Computed values

## bare W(110) surface, C atom (in CF; bonded to F, and to 4 W of the surface) of reacted CF2 (split into CF (on W) and F (on W)), areal coverage of 0.88 per square nanometer
PBEsol ΔSCF on r2SCAN+rVV10 geometries results
remark: its lab check passed, but had no case like this; other products may be lower
C 1s core-level binding energy relative to E_F (calibrated against one experimental peak): 284.82 eV

## Si₀.₅Ge₀.₅(100) surface with OH bound to the Si atom and H to the Ge atom of each dimer, on alternating sides of the row, C atom (in CH3; bonded to 3 H, and to Si of the surface) of reacted AlMe3 (split into C2H7AlO (with OH from the slab, with no bond to the surface) and CH3 (on Si)), areal coverage of 0.82 per square nanometer
PBEsol ΔSCF on r2SCAN+rVV10 geometries results
remark: its lab check passed, but had no case like this; one random arrangement of the alloy; other products may be lower
E_B(C 1s) (adsorbate-free surface E_vac = 0, calibrated to one experimental line): 288.55 eV

## bare Cu(111) surface, C atom (bonded to 3 H and Si; one of 3 alike) of intact adsorbed SiMe3(OH), areal coverage of 1.14 per square nanometer
RPBE ΔSCF on r2SCAN+rVV10 geometries results
remark: its lab check passed, but had no case like this; the hole is probably overscreened in this small cell
C 1s core-level binding energy relative to E_F (calibrated against one experimental peak): 284.33 eV

## (2×1)-reconstructed Ge(100) surface with one Ge–OH and one Ge–H per dimer, all Ge–OH on the same side of the row, C atom (in C9H17N2Zr; bonded to 3 H and N; one of 4 alike) of the adsorbed product of the step O-H* + ZrCp(NMe2)3 → O-Zr(C5H5)(NMe2)2* + HNMe2, areal coverage of 0.78 per square nanometer
PBEsol ΔSCF on r2SCAN+rVV10 geometries results
remark: its lab check passed, but had no case like this; the product may have lower forms
E_B(C 1s) (adsorbate-free surface E_vac = 0, calibrated to one experimental line): 289.82 eV

## Si₃N₄(10-10) (β phase, NH₂: 4.5 nm⁻², NH: 4.5 nm⁻²), C atom (bonded to 3 H and Al; C-Al 1.96 Å) of intact adsorbed AlMe2Cl, areal coverage of 0.76 per square nanometer
r2SCAN ΔSCF on r2SCAN+rVV10 geometries results
remark: its lab check passed, but had no case like this
E_B(C 1s) (adsorbate-free surface E_vac = 0, calibrated to one experimental line): 287.68 eV

## chlorinated monoclinic HfO₂(-111) bearing Cl at 2.3 terminal and 6.9 bridging sites per nm², C atom (bonded to 3 H and O) of intact adsorbed MeOH, areal coverage of 0.76 per square nanometer
PBEsol ΔSCF on r2SCAN+rVV10 geometries results
remark: its lab check passed, but had no case like this
E_B(C 1s) (adsorbate-free surface E_vac = 0, calibrated to one experimental line): 292.20 eV

## (2×2)-O_hcp/Ru(0001) at θ_O = 0.25, C atom (bonded to 3 H and Zn; one of 2 alike) of intact adsorbed ZnMe2, areal coverage of 0.99 per square nanometer
PBEsol ΔSCF on r2SCAN+rVV10 geometries results
remark: its lab check passed, but had no case like this; at best metastable, as a reacted form is lower
C 1s core-level binding energy relative to E_F (calibrated against one experimental peak): 282.84 eV

## low-cristobalite SiO₂ (101) facet terminated by single silanols at 4.9/nm², C atom (in C4H13N2O3Si; bonded to 3 H and N; one of 3 alike) of the adsorbed product of the step O-SiH(NMe2)2* + O3 → O-SiH(NMe2)(NMeCH2-OOOH)* (earlier: SiH(NMe2)3 binds at O-H and loses NMe2 as HNMe2), areal coverage of 0.61 per square nanometer
r2SCAN ΔSCF on r2SCAN+rVV10 geometries results
remark: its lab check passed, but had no case like this; the product may have lower forms
E_B(C 1s) (adsorbate-free surface E_vac = 0, calibrated to one experimental line): 291.39 eV